DFT results

rev-vdW-DF2 gives F adatom on a bare Cu(100) slab (0.99 adsorbates per nm²) a shortest adsorbate–surface F–Cu distance of 1.97 angstrom.